HSE06 with spin–orbit coupling predicts that Ta<sub>2</sub>NiSe<sub>7</sub> (space group C2/m) has a undoped Seebeck coefficient (third, 300 K) of 16 μV/K, a undoped Seebeck coefficient (third, 600 K) of 45 μV/K and a undoped Seebeck coefficient (third, 900 K) of 69 μV/K.